MgAg (Pm-3m, No. 221) / DFT-LDA / calculated density: 6.48 g/cm^3 / energy above the convex hull of competing phases: -35 meV atom⁻¹ / total DOS at the Fermi energy: 0.28 per eV per atom; vs experiment: density = 6.042 g/cm³ (single crystal, 298 K)
Nb2MnFe3 (P63/mmc, No. 194) / GGA-PBEsol / calculated density: 9.07 g/cm^3 / energy above the convex hull of competing phases: -1 meV atom⁻¹ / total DOS at the Fermi energy: 1.02 per eV per atom
V4P3 (Cmcm, No. 63) / r²SCAN / calculated density: 5.33 g/cm^3 / energy above the convex hull of competing phases: -12 meV atom⁻¹ / cohesive energy: 5.06 eV per atom / total DOS at the Fermi energy: 0.57 per eV per atom
RbCuPtSe5 (P21/m) / r²SCAN+rVV10 / calculated density: 6.13 g/cm^3 / energy above the convex hull of competing phases: 47 meV atom⁻¹ / cohesive energy: 3.56 eV per atom
Ti12Ga4BC8 (P-6m2, No. 187), non-spin-polarized / r²SCAN / calculated density: 5.27 g/cm^3 / cohesive energy: 6.22 eV per atom / total DOS at the Fermi energy: 0.284 per eV per atom
AgAlTeS (I212121, No. 24) / r²SCAN / calculated density: 4.77 g/cm^3 / energy above the convex hull of competing phases: 54 meV atom⁻¹ / cohesive energy: 3.55 eV per atom
Y2Ni2Cu (Immm, No. 71) / r²SCAN / calculated density: 6.71 g/cm^3 / energy above the convex hull of competing phases: -4 meV atom⁻¹ / cohesive energy: 4.63 eV per atom / total DOS at the Fermi energy: 0.56 per eV per atom
K2Lu(CO3)(PO4) (P21/m, No. 11) / r²SCAN / calculated density: 3.44 g/cm^3 / energy above the convex hull of competing phases: 42 meV atom⁻¹ / cohesive energy: 5.60 eV per atom
RbInTe (Cmcm) / r²SCAN+rVV10 / calculated density: 4.71 g/cm^3 / energy above the convex hull of competing phases: 9 meV atom⁻¹ / cohesive energy: 2.82 eV per atom
ZrNiGe (Pnma) / r²SCAN / calculated density: 7.93 g/cm^3 / energy above the convex hull of competing phases: 33 meV atom⁻¹ / cohesive energy: 5.56 eV per atom / total DOS at the Fermi energy: 0.17 per eV per atom
Hf4CoAg (P4/mmm) / r²SCAN / calculated density: 12.74 g/cm^3 / energy above the convex hull of competing phases: 22 meV atom⁻¹ / cohesive energy: 5.68 eV per atom / total DOS at the Fermi energy: 0.54 per eV per atom
HfZr2C3 (P-3m1, No. 164) / r²SCAN+rVV10 / calculated density: 8.58 g/cm^3 / energy above the convex hull of competing phases: 3 meV atom⁻¹ / cohesive energy: 8.02 eV per atom / total DOS at the Fermi energy: 0.13 per eV per atom
Li4Sc2O5 (Cmmm, No. 65) / r²SCAN / calculated density: 2.92 g/cm^3 / energy above the convex hull of competing phases: 30 meV atom⁻¹ / cohesive energy: 5.47 eV per atom
SrPdF4 (I4/mcm, No. 140) / r²SCAN+rVV10 / calculated density: 5.03 g/cm^3 / energy above the convex hull of competing phases: -2 meV atom⁻¹ / cohesive energy: 4.51 eV per atom; vs experiment: density = 4.97 g/cm³ (KBrF4 type, pycnometry)
KTi4N5 (R-3m, No. 166) / r²SCAN / calculated density: 4.62 g/cm^3 / cohesive energy: 5.97 eV per atom / total DOS at the Fermi energy: 0.22 per eV per atom
Zn4TeSe3 (P-43m, No. 215) / r²SCAN+rVV10 / calculated density: 5.46 g/cm^3 / energy above the convex hull of competing phases: 20 meV atom⁻¹ / cohesive energy: 2.90 eV per atom
RuIr5 (Cmmm, No. 65) / r²SCAN / calculated density: 20.89 g/cm^3 / energy above the convex hull of competing phases: -4 meV atom⁻¹ / cohesive energy: 7.02 eV per atom / total DOS at the Fermi energy: 0.76 per eV per atom
Sr2CuIrO6 (I4/m) / r²SCAN+U / calculated density: 7.11 g/cm^3 / energy above the convex hull of competing phases: -8 meV atom⁻¹
MgZn2P2 (P-3m1, No. 164) / r²SCAN+rVV10 / calculated density: 4.21 g/cm^3 / energy above the convex hull of competing phases: -36 meV atom⁻¹ / cohesive energy: 2.94 eV per atom
GeS2 (C2/c) / r²SCAN+rVV10 / calculated density: 3.24 g/cm^3 / energy above the convex hull of competing phases: 44 meV atom⁻¹ / cohesive energy: 3.74 eV per atom; vs experiment: GeS2 (orthorhombic, Fdd2): density = 2.94 g/cm³ (287 K); GeS2 (phase not stated): cohesive energy = 3.63 eV per atom (heats of formation)
Zr4ZnO2 (Cmcm) / r²SCAN / calculated density: 7.09 g/cm^3 / energy above the convex hull of competing phases: 82 meV atom⁻¹ / cohesive energy: 5.96 eV per atom / total DOS at the Fermi energy: 0.40 per eV per atom
SrGa2B2O7 (Cmcm, No. 63) / r²SCAN / calculated density: 4.28 g/cm^3 / energy above the convex hull of competing phases: 2 meV atom⁻¹ / cohesive energy: 5.85 eV per atom
Cs3IrF7 (P4/mbm, No. 127) / r²SCAN / calculated density: 5.32 g/cm^3 / energy above the convex hull of competing phases: 1 meV atom⁻¹ / cohesive energy: 3.91 eV per atom
SiTe3 (Pnma, No. 62) / r²SCAN / calculated density: 4.80 g/cm^3 / energy above the convex hull of competing phases: 75 meV atom⁻¹ / cohesive energy: 2.88 eV per atom
Hg2CdS3 (Cc, No. 9) / r²SCAN+rVV10 / calculated density: 6.64 g/cm^3 / energy above the convex hull of competing phases: 32 meV atom⁻¹ / cohesive energy: 2.40 eV per atom
GaAl7P8 (F-43m, No. 216) / r²SCAN+rVV10 / calculated density: 2.58 g/cm^3 / energy above the convex hull of competing phases: 1 meV atom⁻¹ / cohesive energy: 4.31 eV per atom
Zr3Te2S4 (P3m1, No. 156) / r²SCAN+rVV10 / calculated density: 4.76 g/cm^3 / energy above the convex hull of competing phases: 14 meV atom⁻¹ / cohesive energy: 5.45 eV per atom / total DOS at the Fermi energy: 0.12 per eV per atom
NdGaSb2 (I-42d, No. 122) / r²SCAN / calculated density: 7.07 g/cm^3 / energy above the convex hull of competing phases: 71 meV atom⁻¹ / total DOS at the Fermi energy: 0.23 per eV per atom; vs experiment: NdGaSb2 (tetragonal, I41/amd): density = 7.209 g/cm³ (single crystal, calculated from X-ray cell)
Sc3VO6 (Ia-3, No. 206) / r²SCAN+U / calculated density: 4.06 g/cm^3 / energy above the convex hull of competing phases: 14 meV atom⁻¹
Lu17Al6MoO36 (P1) / PBE0 / calculated density: 8.53 g/cm^3 / energy above the convex hull of competing phases: 51 meV atom⁻¹
lanthanum fluoride selenide (P63/mmc, No. 194) / r²SCAN / calculated density: 6.18 g/cm^3 / energy above the convex hull of competing phases: -19 meV atom⁻¹ / cohesive energy: 5.79 eV per atom
ZrNb2C3 (P-3m1, No. 164) / r²SCAN / calculated density: 7.34 g/cm^3 / energy above the convex hull of competing phases: 6 meV atom⁻¹ / cohesive energy: 7.66 eV per atom / total DOS at the Fermi energy: 0.27 per eV per atom